DFT results

Formula; Space group; Method; Mean atomic volume [Å^3/atom]
KLiTiF6; P312; DFT (r2SCAN); 14.8
chromium titanium vanadium sulfide (CrTiVS4); Cm; DFT (r2SCAN); 17.1
lithium titanium vanadium oxide (Li2TiV2O6); C2/m; r2SCAN+U; 10.0
zirconium indium nitride (Zr4InN); P2/m; DFT (r2SCAN); 19.6